Calculated properties

Si (silicon), arsenic on a lattice site neighboring chlorine in an interstitial position, in its lowest form at each charge by HSE06 (remark: it may have changed its form) -> change in defect formation energy at -2% biaxial strain in the (001) plane, most favorable orientation, charge state 0 282 meV